Computed values

| Crystal | Symmetry | Case | Theory | Result | experimental value |
|---|---|---|---|---|---|
| Ta-V-Mo compound TaV3Mo4 | Pmmm | - | DFT (r2SCAN) | electron-phonon coupling constant λ 0.337; mean free path of electrons at 300 K 10.63 nm | - |
| ordered W0.5Mo0.5Si0.5Ge1.5 | Cm | +0.5% strain applied along the [100] axis | HSEsol | average DOS within approximately ±0.2 eV of the Fermi level 0.076 states/eV per atom; E(ε) − E(0) 0.490 meV/atom; uniaxial normal stress (compression negative) 2.226 GPa | - |
| Ti-Pt compound Ti3Pt | P63/mmc | - | hybrid DFT (HSE06) | theoretical bandgap 0.00 eV | Ti3Pt (A15): band gap = 0 eV (a metal, no gap) |
| Y-Ir-Cd compound Y2Ir2Cd | Immm | - | PET-OMat-S (machine-learned potential) | bulk modulus B0 109 GPa | - |
| Mg4Au4GaSn3 | P-43m | - | DFT (r2SCAN) | density ρ 8.380 g/cc; ⟨dNN⟩ 2.740 Å; lattice constant a 6.381 Å; mean distance between the tin site and the 4 closest atoms 2.787 Å | - |
| Cd2SnSSe2 | P3m1 | - | DFT (r2SCAN) | V/N 23.5 Å³ per atom | - |
| Ta-Ni compound TaNi5 | Cmmm | in the VNi5 lattice | DFT (PBEsol) | frequency of the lowest Γ-point optical mode (negative values denote imaginary frequencies) 169.8 cm^-1 | - |
| Cu2AgAsTe4 | I-42m | under biaxial strain of +0.8% in the (001) plane | DFT (r2SCAN) | lattice constant a 6.211 Å; c 11.68 Å; density ρ 6.046 g/cc; ⟨dNN⟩ 2.599 Å; shortest bond length from Te to its first coordination sphere 2.557 Å; longest Te bond length in the first coordination shell 2.781 Å | - |